| formula | symmetry | theory | result |
|---|---|---|---|
| Li2AgBiI6 | R3 | HSE06 | calculated band gap E_g 3.40 eV |
| Ti₂ZnN | No. 63 | WC | V/N 12.4 Å3/atom |
| GaAl3P3Sb | P3m1 | MACE-MPA-0 (machine-learned potential) | V/N 22.8 Å3/atom |
| RbAu₂PS₄ | No. 23 | WC | heat of formation -0.43 eV per atom |